r²SCAN run on ZrHfO4 (#7), titanium-nitrogen pair (Ti_Hf–N_O), polar orthorhombic phase, Hf and Zr in alternate (001) planes, charge +3, at a 3-fold site of O, C1 symmetry, local vibrational mode: the only one (remark: its lab check passed, but had no case like this) finished: ω_harm = 943 cm^-1, ν̃_harm (¹⁴N → ¹⁵N at the defect's N) = 924 cm^-1
rev-vdW-DF2 run on hydroxylated α-Al2O3(0001) slab bearing 15.3 bridging OH per square nanometer of surface, band of the C-H stretch of CH2 bonded to two C (the higher in wavenumber of 2 such; one mode per cell) at the reacting site after the step Ru(chd)(CO)3 → Ru(chd)(CO)2* + CO (chd = 1,3-cyclohexadiene), slab model with a cell area of 1.4 nm² (remark: such values missed their lab check in r2SCAN+rVV10; the product may have lower forms) finished: harmonic vibrational wavenumber ν̃ = 2960 cm^-1
r2SCAN+rVV10 run on SiO2(101) (α-cristobalite, 4.9 single silanols/nm²), gain peak (mostly the antisymmetric C-H stretch of CH3 bonded to N; the higher in wavenumber of 2 such) in the infrared difference spectrum (after less before, reacting groups only, field normal to the surface, 20 cm-1 line width) of the step Zr-O-H* + Hf(NMe2)4 → Zr-O-Hf(NMe2)3* + HNMe2 (earlier: ZrCl4 binds at O-H and loses Cl as HCl, then H2O replaces the grafted group's Cl with OH, releasing HCl (three times)), slab model with a cell area of 1.6 nm² (remark: such values missed their lab check in r2SCAN+rVV10; the product may have lower forms) finished: harmonic vibrational wavenumber ν̃ = 3062 cm^-1
r2SCAN+rVV10 run on a-InGaZnO4 (6.9 OH/nm²), band of the O-H stretch of weakly hydrogen-bonded OH bonded to Ga (one mode per cell) at the reacting site before the step O-H* + SiMe3(NMe2) → O-SiMe3* + HNMe2, slab model with a cell area of 1.2 nm² (remark: such values missed their lab check in r2SCAN+rVV10; one small patch, and a learned potential made the glass) finished: harmonic vibrational wavenumber ν̃ = 3688 cm^-1, harmonic band position after H → D exchange = 2685 cm^-1
rev-vdW-DF2 run on (0001) face of beta-Si3N4 carrying 6.0 NH2 sites and 6.0 NH sites per nm², band of the N-H stretch of NH bonded to two Si (one mode per cell) at the reacting site after the step N-H* + HfCl4 → N-HfCl3* + HCl, slab model with a cell area of 1.5 nm² (remark: such values missed their lab check in r2SCAN+rVV10; the product may have lower forms) finished: harmonic vibrational wavenumber ν̃ = 3412 cm^-1
HSE06 at r2SCAN's lattice run on bixbyite In2O3, gallium-carbon pair (Ga_In–C_O), charge +4, C1 symmetry, local vibrational mode: the 3rd highest of 3 found about its light atoms, mainly a stretch of Ga-C (remark: its lab check passed, but had no case like this; the defect has a further local mode, which wasn't calculated) finished: ω_harm = 818 cm^-1
rev-vdW-DF2 run on AlN(10-10) with all Al on-top sites singly occupied by NH2 and all N on-top sites by H, band of the rock of NH2 bonded to Al and Hf (mixed with the antisymmetric Al-N stretch of NH bonded to three Al; one mode per cell) at the reacting site after the step N-H* + N-Hf(NH2)3* → (N)2Hf(NH2)2* + NH3 (earlier: HfCl4 binds at N-H and loses Cl as HCl, then NH3 replaces the grafted group's Cl with NH2, releasing HCl (three times)), slab model with a cell area of 0.9 nm² (remark: the product may have lower forms) finished: harmonic vibrational wavenumber ν̃ = 651 cm^-1
RPBE at r2SCAN's lattice run on zinc-blende InP (F-43m), N on P's site next to S on P's site, charge +1, Cs symmetry, local vibrational mode: the 2nd highest of 3 finished: harmonic frequency calculated in the 64-atom host supercell with one k-point = 432 cm^-1
r2SCAN+rVV10 run on bare GaN(10-10) surface with no adsorbates, band of the symmetric N-C stretch of CH3 bonded to N (mixed with the rock of CH3 bonded to N; one mode per cell) at the reacting site after the step SiMe3(NMe2) → SiMe3* + NMe2*, slab model with a cell area of 1.0 nm² (remark: the product may have lower forms) finished: harmonic vibrational wavenumber ν̃ = 970 cm^-1, harmonic band position after H → D exchange = 825 cm^-1
r2SCAN+rVV10 run on bare Ru(0001), gain peak (mostly the C-H stretch of CH3 bonded to N; the highest in wavenumber of 4 such) in the infrared difference spectrum (after less before, reacting groups only, field normal to the surface, 20 cm-1 line width) of the step Ta(NMe2)5 → Ta(NMe2)4* + NMe2*, 1.0 nm² cell (remark: such values missed their lab check in r2SCAN+rVV10; the product may have lower forms) finished: harmonic vibrational wavenumber ν̃ = 3106 cm^-1
GGA-PBEsol run on bare Ir(111), band of the C-C stretch of CH bonded to two C and Pt (mixed with the bend of CH bonded to two C and Pt; the 3rd highest in wavenumber of 3 such; one mode per cell) at the reacting site after the step Pt(MeCp)Me3 → C9H15Pt* + H* (Pt(MeCp)Me3 dissociates at a C-H bond of the ring's methyl), 1.0 nm² cell (remark: such values missed their lab check in r2SCAN+rVV10; the product may have lower forms) finished: harmonic vibrational wavenumber ν̃ = 950 cm^-1
r²SCAN run on zinc-blende ZnS (#216), hydrogen-hydrogen pair (H_i–H_i), charge 0, D2d symmetry, local vibrational mode: the 4th highest of 4, a hindered rotation of H2, far from harmonic, degenerate, in a phonon gap (remark: its lab check passed, but had no case like this) finished: ω_harm = 228 cm^-1